Task: estimate the DFT-PBEsol result for ordered Ca3Mo0.5W0.5O6 (R-3).
Answer: energy of mixing ΔE_mix (reference states: Ca3MoO6 and Ca3WO6, both in space group R-3) 1.181 meV atom⁻¹